Simulation summary

We ran r²SCAN on SrNbO3 (space group Cmcm) and found that its daylight through a 10 nm film is 88 %, its width of hyperbolic range is 1.40 eV and its mean interband ε2 from 800 to 2500 nm is 0.97.
When YGa (space group Cmcm) is calculated with r²SCAN, the electrons per atom (filled shells, Y 4d) is 1.9, the band centre from the Fermi level (filled shells, Y 4d) is -1.55 eV, the electrons per atom (filled shells, Ga 4s) is 1.1, the band centre from the Fermi level (filled shells, Ga 4s) is -6.19 eV, the electrons per atom (filled shells, Ga 4p) is 2.5 and the band centre from the Fermi level (filled shells, Ga 4p) is -1.80 eV.
We ran r²SCAN on Ca2InSn (space group P21/m) and found that its interband ε2 (3 eV) is 13 and its interband ε2 (5 eV) is 6.7.
When Ba2Ni3 (space group P-3m1) is calculated with r²SCAN+rVV10, the states at the Fermi level is 0.75 per eV per atom.
When Ca2Bi (space group I4/mmm) is calculated with GW (G0W0 from HSE06), the computed band gap is 0.7 eV.
We ran r²SCAN+rVV10 on BiAlSe2 (space group R-3m) and found that its reflectance (450 nm) is 39 %, its reflectance (550 nm) is 41 %, its reflectance (633 nm) is 27 % and its reflectance (650 nm) is 26 %.
We ran r²SCAN on LiBr·H2O (space group Cmcm) and found that its bulk over shear modulus is 1.76, its longitudinal sound speed is 4.05 km/s, its transverse sound speed is 2.31 km/s, its mean sound speed is 2.56 km/s, its Debye temperature is 327 K and its minimum lattice thermal conductivity is 0.89 W/(m K).
When Mg2Pt2In (space group C2/c) is calculated with r²SCAN, the field gradient Vzz (Mg) is 1.39 ×10²¹ V/m², the field gradient's asymmetry (Mg) is 0.65, the quadrupole coupling size (Mg) is 6.71 MHz, the highest NQR line (Mg) is 1.88 MHz, the field gradient Vzz (In) is -16.9 ×10²¹ V/m² and the field gradient's asymmetry (In) is 0.06.